* beta-MgCl$_{2}$ (P-3m1): PBEsol+D3(BJ) hole mass (harmonic mean over directions) 0.943 m_e
* tetragonal CsAgPb$_{2}$Br$_{6}$ (P4/mmm): PBEsol hole mass (harmonic mean over directions) 0.367 m_e
* tetragonal HfSnSe$_{4}$ (I-4), lattice parameters set to HfSnS$_{4}$ values: PBE hole mass (harmonic mean over directions) 0.655 m_e
* rhombohedral NaHNb$_{2}$O$_{6}$ (R3): AM05 hole mass (harmonic mean over directions) 2.080 m_e
* rhombohedral LaYAl$_{2}$O$_{6}$ (R32), biaxially strained by -2.4% in the (0001) plane, cell otherwise fixed: PBE hole mass (harmonic mean over directions) 1.661 m_e, mean in-plane stress, positive in tension -12.95 GPa
* hexagonal NaTlO (P6$_{3}$mc), biaxially strained by +0.5% in the (0001) plane: LDA hole mass (harmonic mean over directions) 1.544 m_e
* tetragonal CaCdHg$_{6}$S$_{8}$ (P-42m): PBE (remark: doubtful: the gap is so narrow that the bands may be inverted) hole mass (harmonic mean over directions) 0.128 m_e
* tetragonal SrPbTi$_{2}$O$_{6}$ (P4/mmm): PBE (remark: doubtful) hole mass (harmonic mean over directions) 1.443 m_e
* orthorhombic In$_{2}$Ga$_{3}$P$_{2}$As$_{3}$ (Imm2), pressure: 4 GPa: PBEsol hole mass (harmonic mean over directions) 0.111 m_e
* rhombohedral ScInAl$_{2}$O$_{6}$ (R3): PBEsol hole mass (harmonic mean over directions) 1.984 m_e, shear modulus (Hill average) 101.2 GPa, Young's modulus (Hill average) 257.0 GPa, elastic constant C11 377.2 GPa, elastic constant C12 167.2 GPa
* fluorite CaF$_{2}$, biaxially strained by -0.5% in the (111) plane: LDA hole mass (harmonic mean over directions) 1.796 m_e, energy relative to the unstrained cell 0.270 meV/atom, mean in-plane stress, positive in tension -0.782 GPa
* cubic Cs$_{2}$VPbCl$_{6}$ (Fm-3m): revPBE (remark: doubtful) hole mass (harmonic mean over directions) 5.438 m_e
* rhombohedral YInN$_{2}$ (R-3m): PBEsol hole mass (harmonic mean over directions) 0.614 m_e, shear modulus (Hill average) 86.10 GPa, Young's modulus (Hill average) 221.4 GPa, elastic constant C11 327.7 GPa, elastic constant C12 110.2 GPa
* trigonal Se: LDA hole mass (harmonic mean over directions) 0.222 m_e; vs experiment: hole mass = 1.4 m_e (trigonal, density-of-states)
* cubic perovskite BaZrO$_{3}$, +2.4% axial strain along [111] at fixed cross-section: LDA (remark: doubtful) hole mass (harmonic mean over directions) 1.210 m_e
* monoclinic K$_{2}$SnGeCl$_{6}$ (Pm), biaxially strained by +1.5% in the (100) plane: PBEsol (remark: doubtful) hole mass (harmonic mean over directions) 0.657 m_e
* hexagonal ZrSiC$_{2}$ (P6$_{3}$mc): PBE hole mass (harmonic mean over directions) 0.237 m_e
* orthorhombic ordered Na$_{0.5}$Li$_{0.5}$C (Imm2), biaxially strained by +2% in the (010) plane: PBE+D4 hole mass (harmonic mean over directions) 1.713 m_e, energy relative to the unstrained cell 1.824 meV/atom, mean in-plane stress, positive in tension 0.875 GPa
* orthorhombic AlB$_{7}$N$_{8}$ (Imm2): PBE+D3(BJ) (remark: doubtful) hole mass (harmonic mean over directions) 1.266 m_e
* monoclinic SnSi$_{5}$C$_{6}$ (C2), pressure: 15 GPa: r2SCAN hole mass (harmonic mean over directions) 0.543 m_e
* monoclinic Al$_{3}$Ta$_{3}$N$_{8}$ (Pm), biaxially strained by +1.5% in the (001) plane, cell otherwise fixed: PBEsol hole mass (harmonic mean over directions) 1.340 m_e, energy relative to the unstrained cell 5.381 meV/atom, mean in-plane stress, positive in tension 4.347 GPa
* LiNbO3 (Pm-3m): r2SCAN (remark: doubtful) hole mass (harmonic mean over directions) 1.600 m_e
* rhombohedral SbBN$_{2}$ (R3), lattice parameters set to AlBN$_{2}$ values: LDA hole mass (harmonic mean over directions) 0.872 m_e
* MgZnSe2 (P3m1): PBEsol hole mass (harmonic mean over directions) 0.334 m_e, shear modulus (Hill average) 19.17 GPa, Young's modulus (Hill average) 51.54 GPa, elastic constant C11 82.40 GPa, elastic constant C12 43.36 GPa
* monoclinic GeSiN$_{2}$O (Cm): PBE (remark: doubtful) hole mass (harmonic mean over directions) 2.748 m_e
* PbF2 (P212121), on the lattice of SnF2: r2SCAN (remark: doubtful) hole mass (harmonic mean over directions) 2.528 m_e
* monoclinic YScSi$_{2}$O$_{7}$ (C2), biaxially strained by +2.4% in the (001) plane: r2SCAN+D3(BJ)-ATM hole mass (harmonic mean over directions) 2.169 m_e
* monoclinic Sn$_{2}$GeSi$_{3}$N$_{8}$ (Pm), biaxially strained by -1% in the (010) plane: LDA hole mass (harmonic mean over directions) 1.972 m_e
* Li2PNO2 (Cmc21): r2SCAN (remark: doubtful) hole mass (harmonic mean over directions) 4.920 m_e
* monoclinic ScGaAl$_{6}$N$_{8}$ (Pm): PBEsol (remark: doubtful) hole mass (harmonic mean over directions) 3.617 m_e
* h-BN: rev-vdW-DF2 (remark: doubtful) hole mass (harmonic mean over directions) 0.963 m_e
* orthorhombic HfZr$_{2}$TiO$_{8}$ (C222), -1% strain applied along the [100] axis: rev-vdW-DF2 (remark: doubtful) hole mass (harmonic mean over directions) 2.855 m_e